N4 Ti3 Zr1 [Pm$\bar{3}$m]
functional: MACE-MPA-0 (machine-learned potential)
bulk modulus K: 248 GPa